Formula	Symmetry	System	Theory	Remark	Result	measured
Y3SbO3	Pnma	-	DFT-r2SCAN	-	magnetic moment per atom 0.0 μB/atom	-
wurtzite aluminum nitride	P63mc	temperature: 300	DFT-r2SCAN	-	largest principal value of the r2SCAN BTE lattice thermal conductivity tensor at 300 K 349.44 W/(m·K); Tr(κ_L)/3 of the isotopically pure material at 300 K (BTE, r2SCAN functional) 337.16 W/(m·K); four-phonon scattering fraction for heat-carrying modes at 300 K from the Boltzmann transport equation with r2SCAN 2.1 %; phonon mean free path at 50% cumulative lattice thermal conductivity at 300 K (BTE, r2SCAN) 274.1 nm; lattice thermal conductivity along the a axis at 300 K from the Boltzmann transport equation with r2SCAN 349.44 W/(m·K); component of the lattice thermal conductivity tensor along b at 300 K (DFT-r2SCAN, BTE) 349.44 W/(m·K)	thermal conductivity = 180 W/(m K) (substrate ceramic)
Ni4Be5Si2	P-3m1	-	DFT-r2SCAN	-	phonon-limited resistivity at 300 K along the most conductive direction (r2SCAN) 7.58 μΩ cm; ρ_max/ρ_min over crystal directions in r2SCAN 1.64; phonon-limited resistivity at 77 K from the Ziman formula (r2SCAN) 0.76 μΩ cm; r2SCAN phonon-limited TCR at 300 K 0.436 % per K; electron transport lifetime τ_tr at 300 K (Drude model, r2SCAN) 18.8 fs; unscreened plasma frequency ω_p from the r²SCAN functional 5.47 eV	-
ZnGa2GeO6	R3	temperature: 300, bands: hse06, carriers: electrons, doping: 19	AMSET (r²SCAN's bands fitted to HSE06's, with spin-orbit coupling)	-	AMSET thermopower at n = 10¹⁹ cm⁻³ and T = 300 K -109 μV K⁻¹; n-type PF_max at 300 K calculated with AMSET 3.7 μW/(cm K²); peak n-type thermoelectric power factor S²σ at 300 K along the most favorable axis, from AMSET 3.8 μW/(cm K²); n-type power factor anisotropy at 300 K (AMSET, best-axis peak over worst-axis value at the same doping) 1.0; maximum figure of merit zT under electron doping at 300 K using an assumed lattice thermal conductivity 0.11	-
niobium oxide diiodide	C2	-	r²SCAN+rVV10	-	G 20 GPa; Young's modulus 50 GPa	-
Zn3BeSe4	R3m	temperature: 300	DFT-r2SCAN	-	κ_L along c at 300 K (r2SCAN-BTE) 14.03 W/(m·K); r2SCAN isotope effect P = (κ_pure − κ_nat)/κ_nat on the lattice thermal conductivity at 300 K 5.0 %	-
W6O15N	Pm	wavelength: 555, thickness: 200	PBEsol, for the best-conducting or the mean polarisation	-	lowest plasmon energy for the most conductive or the average polarisation 2.07 eV	-
HgBe3Te4	I-42m	-	HSEsol, of the electrons alone, at long wavelengths	-	Δn 0.066; optical index n 2.808	-
SrAl2O(BO3)2	P312	-	DFT-r2SCAN	-	high-frequency dielectric constant 2.36; min ω_opt(Γ) 78 cm^-1; maximum zone-center phonon frequency with LO-TO splitting 1414 cm^-1	-
MnV3Cl8	P-3m1	-	r²SCAN+U+rVV10	-	bulk modulus K 25 GPa	-
Cu2Be13Te14	P3m1	-	r²SCAN+rVV10, harmonic	-	lowest optical phonon frequency ω_opt(Γ) in r2SCAN (< 0 if imaginary) 17 cm^-1; largest vibrational wavenumber at the Brillouin-zone centre (r2SCAN, LO shift omitted) 501 cm^-1; r2SCAN minimum phonon frequency ω_min over cell-doubling modes (< 0 if imaginary) 9 cm^-1; largest-magnitude imaginary frequency in the r2SCAN phonon spectrum (shown as negative, 0 if none) 0 cm^-1; maximum phonon frequency (r2SCAN) 533 cm^-1; average phonon frequency (r2SCAN) 265 cm^-1	-
HfTa4MoAs6	P3m1	-	DFT-r2SCAN	-	G 110 GPa; Young's modulus 272 GPa	-
beta-silver orthovanadate	-	-	HSE06 with spin-orbit coupling	-	E_inv (HSE06, negative for inverted bands) 2.31 eV; HSE06+SOC band gap 1.97 eV; topological gap (HSE06) 0.00 eV	-
InAl2BiSb2	P-4m2	(116) surface	r²SCAN+rVV10	-	surface energy 0.6 J/m²	-
NaScTi2O6	Pmc21	-	PBE0	-	magnetic moment per atom 0.0 μB/atom	-
YTe2	P4/nmm	-	r²SCAN+rVV10	-	formation enthalpy -1.4 eV/atom	-
MnGe2O6	P42/mnm	-	DFT-r2SCAN	-	ρ_calc 5.88 g/cm^3; energy above the lowest-energy combination of other phases 6 meV/atom; cohesive energy per atom 4.99 eV/atom	-
tetragonal AgI	P4/nmm	-	DD-RSH-CAM with spin-orbit coupling	-	calculated bandgap 2.8 eV	AgI (phase not stated): band gap = 2.8 eV (direct)
zinc indium sulfide	P2/m	-	HSE06, with r²SCAN's spin-orbit correction	-	calculated energy gap of the photodiode's absorbing layer 2.77 eV	-
YIn11N12	Cmc21	-	DFT-HSE06	-	electron Fermi-surface complexity factor calculated with the HSE06 hybrid functional 0.9; HSE06 electron effective mass along the lightest direction 0.12 mₑ; largest principal electron effective mass (HSE06) 0.13 mₑ; minimum vertical separation between the two lowest conduction bands near the CBM (HSE06) 2.62 eV; assured N_v*K* for electrons (HSE06) 0.9; assured electron density-of-states effective mass (HSE06) 0.12 mₑ	-
Bi2Zn3O6	I-43m	-	DFT-HSE06	-	calculated E_g^dir 3.70 eV; ρ_calc 5.99 g/cm^3; energy above the lowest-energy combination of other phases 46 meV/atom	-
Sc2BiTe	P-6m2	(10-10) face	r²SCAN+rVV10	-	surface energy 0.9 J/m²	-
TaCu3	Pmmn	-	a learned potential, on a structure that the potential relaxed and DFT didn't	-	MLIP-relaxed volume (no DFT relaxation) 13.10 Å^3/atom; MLIP formation energy (MLIP-relaxed structure, no DFT relaxation) 0.143 eV/atom; energy relative to competing phases from a machine-learning potential, on a geometry optimized with the potential but not with DFT 143 meV/atom	-
Ba2HgTe3	Pnma	temperature: 300	Boltzmann equation in PET-MAD, on a structure that the potential relaxed and DFT didn't	-	orientationally averaged κ_ph at T = 300 K from the BTE with MLIP force constants 0.56 W/(m·K); lattice thermal conductivity along the most conductive direction at 300 K from the Boltzmann transport equation with a machine-learned potential 0.69 W/(m·K); MLIP-BTE phonon thermal conductivity at 300 K, minimised over all directions 0.43 W/(m·K); lattice thermal conductivity anisotropy ratio κ_max/κ_min at 300 K (BTE, machine-learned potential) 1.61; isotopically pure mean κ_L at 300 K (MLIP, BTE) 0.56 W/(m·K); average fractional linewidth Γ/ω at T = 300 K from the phonon BTE with an ML potential 3.98 %	-
Ag9MgAl7Se16	P-43n	-	DFT-HSE06	-	calculated E_g^dir 1.70 eV	-
Sc4AsSe4	I4/m	-	DFT-r2SCAN	-	cell volume per atom 22 Å^3/atom	-
TlPb6BiNiSi6O21	R-3	-	DFT-r2SCAN	-	formation enthalpy -2.1 eV/atom	-
ordered Ti3Ta2.5Nb0.5N7	P1	-	r²SCAN, from the optical spectrum	-	plasma frequency of the conduction electrons 2.28 eV	-
Li2Cd3GeTe3Se2S	P1	-	r²SCAN+rVV10	-	G 16 GPa; Young's modulus 43 GPa	-
ErLuO2(O2)	Cm	-	DFT-HSE06	4f levels left out	calculated bandgap 5.9 eV	-
CrTiO2N	Cc	-	r²SCAN, Reuss's bound at 300 K	-	r2SCAN Reuss-averaged bulk modulus at 300 K 219.5 GPa	-
Lu2BeO4	Pnma	-	TASK	-	calculated offset of the lowest direct gap above the band gap from the TASK meta-GGA 0.00 eV	-